Ag2 Fe1 (Pnma, no. 62); MACE-MPA-0 (machine-learned potential); formation energy per atom 0.28 eV per atom
Hg1 Mg2 S2 Te1 (I-4m2, no. 119); r2SCAN meta-GGA; hole effective mass (harmonic mean over directions) 0.731 m_e